According to optB88-vdW, TaNbV3Al (R3m, #160) (remark: doubtful: it includes the strain energy of another functional's geometry) has a ΔH_mix relative to Nb2V3Al (R-3m) and Ta2V3Al (R-3m) of 1.200 meV per atom.